compound & symmetry & system & theory & remark & result & observed \\
\hline
KCrS2 & P-3m1 & (10-10) surface, 9.3 Å film & HSE12 & - & max. atomic spin moment m$_s$ 3.133 μ_B & - \\
Fe$_3$PtPd$_3$Ni$_5$ & No. 6 & neutral nickel-on-palladium antisite defect (next to 4 Fe, 3 Ni, 3 Pd and 2 Pt), simulation box of 24 atoms & MGGAC & - & mean density of states in a window of roughly ±0.4 eV centred on E$_F$ 0.632 states/eV per atom; spin polarisation near the Fermi level -57.03 %; total magnetic moment per cell 31.03 μ_B; max. atomic spin moment m$_s$ 3.422 μ_B & - \\
Y$_7$Pd$_2$S$_2$ & No. 44 & (010) surface, 7.4 Å thick layer & HISS & - & calculated electronic band gap 0.00 eV & - \\
Si$_5$C & No. 10 & antimony substitutional on silicon (site 3 of 5), sublattice concentration 1/20 & LDA & doubtful: it includes the strain energy of another functional's geometry & substitution energy 0.87 eV & - \\
Sc$_3$PdAg$_2$ & No. 123 & (110) surface, 9.4 Å thick layer & HISS & - & electron work function 3.55 eV & - \\
A15 V$_3$Au & No. 223 & - & HSEsol & - & mean density of states in a window of roughly ±0.4 eV centred on E$_F$ 0.846 states/eV per atom & - \\
Ga$_3$AlP$_2$Sb$_2$ & No. 160 & (11$\bar{2}$0) surface, 8.2 Å thick layer & HSE06 & - & ionisation energy 5.35 eV & - \\
Na$_2$NbVS$_4$ & No. 187 & neutral sulfur-site vacancy (3-fold site), 32-atom simulation cell, with respect to the elemental phases & r2SCAN & doubtful: the reference from which the result counts may be unsound & defect formation enthalpy ΔH$_f$ 2.43 eV & - \\
MgCd2STe2 & Cm & - & r2SCAN & - & electron band mass 0.16 m₀ & - \\
Zn$_2$TiO$_4$ & No. 95 & selenium substitutional on oxygen (next to 1 Ti and 3 Zn), sublattice concentration 1/16 & BEEF-vdW & doubtful: it includes the strain energy of another functional's geometry & substitution energy 3.56 eV & - \\
TiSn$_2$S$_6$ & No. 148 & sheet, 2 ML & LDA & doubtful: the cells may differ in a second way, such as a distortion that only some of them made, so their differences needn't come from the stated change & calculated electronic band gap 0.38 eV & - \\
CsRbMn2Br6 & P-6m2 & - & r2SCAN & not the ground state & heat of formation -1.71 eV/atom & - \\
BaTeS$_3$ & No. 62 & (001) surface, 5.5 Å thick layer & r2SCAN & - & surface energy γ 0.29 J m-2 & - \\
CsBi$_2$Br$_7$ & No. 2 & neutral bromine self-interstitial, 40-atom simulation cell, with respect to the elemental phases & HSE06 & - & defect formation enthalpy ΔH$_f$ 0.97 eV & - \\
NbSn$_2$ & No. 139 & - & PET-MAD-S 1.6 (machine-learned potential) & - & heat of formation 0.00 eV/atom & - \\
La3Pd2CuAl3 & P-62m & (10-10) surface, 18.8 Å film & SOGGA & doubtful: it includes the strain energy of another functional's geometry & surface energy γ 1.31 J m-2 & - \\
Mg$_3$ZnO$_4$ & No. 129 & (100) surface, 6.0 Å thick layer & PBEsol & - & calculated electronic band gap 1.24 eV & - \\
Sr$_5$CaAs$_4$P$_2$ & No. 38 & - & BEEF-vdW & doubtful: it includes the strain energy of another functional's geometry & ΔH$_{mix}$ relative to Ca$_3$As$_2$P (P$\bar{6}$2m) and Sr$_3$As$_2$P (P$\bar{6}$2m) 5.424 meV atom⁻¹ & - \\
Ti3V2CN4 & I4mm & neutral Ti vacancy (site 3 of 3), 50-atom cell & PBEsol & - & mean density of states in a window of roughly ±0.4 eV centred on E$_F$ 0.494 states/eV per atom & - \\
MoPd$_2$ & No. 166 & (0001) surface, 13.5 Å thick layer & HSE06 & - & calculated electronic band gap 0.00 eV & - \\
PtSTe & No. 6 & antimony substitutional on tellurium (site 1 of 4), sublattice concentration 1/8 & rVV10 & - & mean density of states in a window of roughly ±0.4 eV centred on E$_F$ 0.325 states/eV per atom & - \\
Cu$_6$ZnAl & No. 187 & neutral zinc-on-copper antisite defect (site 2 of 2), 24-atom simulation cell, with respect to the elemental phases & PET-OMAD-S (machine-learned potential) & - & defect formation enthalpy ΔH$_f$ -0.05 eV & - \\
ZnInAsTe & No. 160 & - & HSEsol & - & calculated largest gap near E$_F$ 0.965 eV; calculated energy of the lowest unoccupied state relative to the highest occupied state 0.965 eV & - \\
Rh2O3(II)-type Fe$_2$O$_3$ & - & - & HSE06 & - & calculated largest gap near E$_F$ 2.180 eV; calculated energy of the lowest unoccupied state relative to the highest occupied state 2.180 eV; max. atomic spin moment m$_s$ 4.181 μ_B & Fe2O3 (R-3c): band gap = 2.1 eV (300 K); Fe2O3 (hematite, R-3c): ordered moment = 4.9 μB (for Fe, bulk) \\
Sc$_2$Cu$_2$Sn & No. 65 & (110) surface, 15.8 Å thick layer & r2SCAN & - & mean density of states in a window of roughly ±0.2 eV centred on E$_F$ 0.731 states/eV per atom & - \\
stannite Cu$_2$CdGeTe$_4$ & - & silicon substitutional on tellurium, sublattice concentration 1/16 & PBEsol & doubtful & substitution energy 1.52 eV & - \\
Th2S2SeH2 & R-3m & - & PET-OMat-S+D3(BJ) (machine-learned potential) & - & V/N 19.9 Å3/atom & - \\
BaGeOsO6 & P312 & neutral Ba interstitial, 27-atom cell & PBEsol & - & mean density of states in a window of roughly ±0.4 eV centred on E$_F$ 0.542 states/eV per atom & - \\
V$_2$Ni$_{13}$ & No. 2 & - & optPBE-vdW & - & mean density of states in a window of roughly ±0.4 eV centred on E$_F$ 1.311 states/eV per atom & - \\
RbNa$_2$Au$_3$Bi$_2$ & No. 166 & neutral sodium-site vacancy, 32-atom simulation cell, with respect to the elemental phases & PBEsol+D3(BJ) & doubtful: it includes the strain energy of another functional's geometry & defect formation enthalpy ΔH$_f$ 1.52 eV & - \\
AuCu$_5$Zn$_2$ & No. 55 & - & r2SCAN+SOC & - & mean density of states in a window of roughly ±0.4 eV centred on E$_F$ 0.278 states/eV per atom & - \\
La$_2$NiTiO$_6$ & No. 14 & (010) surface, 5.5 Å thick layer & WC & - & magnetic moment 0.20 μB/atom & - \\